| crystal | symmetry | functional | wavelength (dip in reflectance) [nm] | reflectance (dip in reflectance) [%] |
|---|---|---|---|---|
| ScRh$_2$Zn | P4/mmm | r²SCAN | 610 | 47 |
| SrRh$_4$Si$_4$ | P4$_2$/nmc | r²SCAN | 670 | 45 |
| CaIn$_2$As | Amm2 | r2SCAN+rVV10 | 620 | 48 |
| Sc3Ni2 | P-3m1 | r²SCAN | 480 | 38 |
| Sr$_2$MgPd$_3$Ge$_4$ | P$\bar{4}$m2 | r²SCAN | 410 | 23 |
| ordered Cu$_3$In$_{0.5}$Ga$_{0.5}$ | Pmm2 | r²SCAN | 480 | 33 |
| Mg$_3$RhAu$_2$In$_3$ | P$\bar{6}$2m | r²SCAN | 500 | 53 |
| Ba$_2$RhPtSn$_4$ | Amm2 | r²SCAN | 490 | 39 |
| Zr$_2$Se$_2$S | C2/m | r²SCAN | 530 | 21 |
| ScAu$_4$Si$_2$ | Cmmm | r²SCAN | 500 | 50 |
| RuRhP | Pnma | r²SCAN | 630 | 46 |
| AsTe$_2$ | Pnma | r2SCAN+rVV10 | 550 | 49 |
| SrMgNiGa | R3m | r²SCAN | 400 | 26 |
| Ti$_6$O$_2$N | Pnnm | r²SCAN | 390 | 47 |
| Ba$_2$TaOS$_3$ | Immm | r²SCAN | 750 | 12 |
| ScZn11Ge | C2/m | r²SCAN | 720 | 67 |
| La$_2$Ru$_2$In | Immm | r²SCAN | 560 | 53 |
| Ag$_5$F$_6$ | C2/m | r²SCAN | 650 | 5 |
| SrMgAu$_2$ | Pnma | r²SCAN | 480 | 52 |
| NaRe2O2F6 | C2/m | r²SCAN | 630 | 34 |
| half-Heusler NbCoSb | F-43m | r²SCAN | 400 | 48 |
| K2PaWO6 | Fm-3m | r²SCAN | 600 | 6 |
| CaIrGe$_2$ | Cmcm | r²SCAN | 410 | 35 |
| Y$_4$MgGa$_{12}$ | Im$\bar{3}$m | r²SCAN | 690 | 63 |